DFT results

monoclinic AlCdCuTe<sub>3</sub> in Cm
functional: HSE06
E<sub>form</sub>: -0.52 eV/atom

orthorhombic Al<sub>6</sub>Fe<sub>5</sub> in Immm
functional: PBEsol
E<sub>form</sub>: -0.29 eV/atom

tetragonal CoUP<sub>2</sub> in P4/nmm, uniaxially strained by +2% along [001]
functional: r²SCAN
remark: doubtful
mean atomic volume: 16.2 Å³ per atom

tetragonal Rh<sub>8</sub>V in I4/mmm, under an applied pressure of 9 GPa
functional: r²SCAN
mean atomic volume: 13.2 Å³ per atom

CaYPTe in R3m
functional: SG4
mean atomic volume: 26.2 Å³ per atom

orthorhombic Cd<sub>2</sub>Sn<sub>5</sub>Se<sub>3</sub>Te<sub>4</sub> in Imm2
functional: PBEsol
density of states N(E) averaged over approximately E<sub>F</sub> ± 0.4 eV: 0.193 states/eV per atom

GdPd2Si2 in I4/mmm
functional: PBEsol
mean atomic volume: 16.8 Å³ per atom

tetragonal Ga<sub>3</sub>InP<sub>4</sub> in P-4m2
functional: GW (G0W0@PBE)
theoretical E<sub>gap</sub>: 2.00 eV